B1 GaSb by HSE06+D3(BJ) → calculated band gap 0.00 eV; vs observed: GaSb (cubic, F-43m): band gap = 0.72 eV (300 K)
ordered W0.75Mo0.25O3 in P4mm, (001)-plane biaxial strain: +2% by HSE06@PBE → calculated band gap 1.77 eV
Sn3Se2Te in Immm by WC → calculated band gap 0.00 eV
PbCd2ZnSe4 in P3m1, at a pressure of 3 GPa by HSE06@PBE → calculated band gap 1.77 eV
ordered Sn0.5Ge2.5N4 in R-3m by HSE06@PBE → calculated band gap 2.17 eV
ordered IrGe0.25Si0.75 in Pm by DFT (PBE) → calculated band gap 0.00 eV
delafossite CuInO2 in R-3m by PBEsol+U → calculated band gap 0.64 eV
beta-Si3N4, -0.8% strain applied along the [0001] axis by HSE06@PBE → calculated band gap 5.90 eV; vs observed: unstrained Si3N4 (amorphous): band gap = 5.0 eV (298 K)